crystal; symmetry; system; theory; remark; net magnetic moment [μB/atom]
VO; I4/mmm; +3.6% shear strain between [110] and [001]; LDA; -; 0.00
MoVS4; P-6m2; at 1.5 GPa; LDA; -; 0.00
FeLi2Na3F8; R-3m, no. 166; -; PBE+U; -; 0.36
MnMoWB2; Cmmm, no. 65; -; PBEsol; -; 0.40
MnMgOS; Cm, no. 8; -; PBEsol; -; 0.00
NiO; Fm-3m; +2.4% biaxial strain in the (001) plane; WC; "not the ground state; doubtful"; 0.82
Pb2V2Te5; P-3m1; -; rVV10; -; 0.46
Ni2Na2KF7; I4/mmm, no. 139; -; PBE+U; -; 0.00